{"compound": "hydroxylated α-Al2O3(0001), with 5.1 terminal OH and 5.1 bridging OH per nm²", "system": "surface Al atom (bonded to 4 O, and to Br of the adsorbate; 1.6 Å below the adsorbate-free surface's top heavy atom) beside reacted HBr (split into Br (on Al) and H (on O)), coverage 0.73 per nm²", "method": "r2SCAN ΔSCF on r2SCAN+rVV10 geometries", "remark": "its lab check passed, but had no case like this; other products may be lower", "Al 2p3/2 CLS relative to the substrate component [eV]": 0.53, "initial-state part of BE(Al 2p3/2) − BE(substrate Al 2p3/2) [eV]": 0.39, "core-hole screening contribution to the Al 2p3/2 BE shift relative to the substrate signal [eV]": 0.14}